Compound & Symmetry & System & Method & Remark & Result \\
\hline
monoclinic Mo$_{2}$Ru$_{7}$Co$_{3}$ & Pm & shear strain of +6.75% between the [100] and [010] directions & SevenNet-0 (machine-learned potential) & - & strain energy per atom 4.650 meV per atom; shearing stress 1.782 GPa \\
tetragonal potassium uranate & I4/mmm & under biaxial strain of +2% in the (100) plane & r²SCAN+rVV10+SOC & - & strain energy per atom 6.778 meV per atom; avg. in-plane stress (+ = tension) 2.939 GPa \\
tetragonal CaFe$_{2}$Si$_{2}$ & I4/mmm & under uniaxial strain of -3% in the [001] direction, other dimensions fixed & LDA & doubtful & strain energy per atom 7.132 meV per atom; uniaxial stress σ (positive in tension) -5.675 GPa \\
tetragonal SrCuO$_{2}$ & - & under uniaxial strain of +0.75% in the [001] direction & CHGNet 0.3.0 (machine-learned potential) & - & strain energy per atom 0.276 meV per atom; uniaxial stress σ (positive in tension) 0.882 GPa \\
orthorhombic La$_{2}$Pt$_{2}$SiGe$_{3}$ & Amm2 & under uniaxial strain of +3% in the [001] direction, other dimensions fixed & PET-OMat-S (machine-learned potential) & - & strain energy per atom 8.006 meV per atom; uniaxial stress σ (positive in tension) 3.954 GPa \\
rhombohedral InGa$_{5}$B$_{2}$P$_{8}$ & R3m & under uniaxial strain of -1.6% in the [0001] direction & PET-OMAD-S (machine-learned potential) & - & strain energy per atom 2.534 meV per atom; uniaxial stress σ (positive in tension) -2.761 GPa \\
Sn$_{2}$GeSe$_{6}$ & - & two-dimensional structure, +0.5% equibiaxial in-plane strain & PBEsol & - & strain energy per atom 0.425 meV per atom; average in-plane stress (tensile positive) 0.424 N/m \\
trigonal Ba$_{3}$FeTa$_{2}$O$_{9}$ & P$\bar{3}$m1 & under biaxial strain of -3% in the (0001) plane & CHGNet 0.3.0 (machine-learned potential) & - & strain energy per atom 17.26 meV per atom; avg. in-plane stress (+ = tension) -6.659 GPa \\
cubic Ba$_{2}$SnTiO$_{6}$ & Fm$\bar{3}$m & under uniaxial strain of -3% in the [110] direction & PBEsol & - & strain energy per atom 10.59 meV per atom; uniaxial stress σ (positive in tension) -8.417 GPa \\
Sc2CoAs & Amm2 & +2.4% biaxial strain in the (010) plane & MACE-MPA-0 (machine-learned potential) & - & strain energy per atom 10.25 meV per atom; avg. in-plane stress (+ = tension) 3.850 GPa \\
Co2NiCu3Sn2 & Pm & -0.5% uniaxial strain along [001] & SevenNet-0 (machine-learned potential) & - & strain energy per atom 0.107 meV per atom; uniaxial stress σ (positive in tension) -0.512 GPa \\
tetragonal MgPd$_{5}$Al$_{4}$ & P4/mmm & under biaxial strain of -3% in the (100) plane & PET-OMAD-S (machine-learned potential) & - & strain energy per atom 8.193 meV per atom; avg. in-plane stress (+ = tension) -2.950 GPa \\
PbGe3Si14C2 & Pm & -1% biaxial strain in the (100) plane & r2SCAN & - & strain energy per atom 2.489 meV per atom; avg. in-plane stress (+ = tension) -2.080 GPa \\
tetragonal Nb$_{7}$Mo & P4/mmm & under biaxial strain of -1.5% in the (110) plane & GFN1-xTB (tight binding) & - & strain energy per atom 4.732 meV per atom; avg. in-plane stress (+ = tension) -3.050 GPa \\
orthorhombic Ba$_{2}$Lu$_{2}$O$_{5}$ & Ima2 & under biaxial strain of +1.5% in the (100) plane & r2SCAN & - & strain energy per atom 3.149 meV per atom; avg. in-plane stress (+ = tension) 2.252 GPa \\
rhombohedral V$_{7}$Cr$_{6}$ & R$\bar{3}$m & under biaxial strain of +3% in the (0001) plane & r2SCAN & - & strain energy per atom 20.55 meV per atom; avg. in-plane stress (+ = tension) 8.893 GPa \\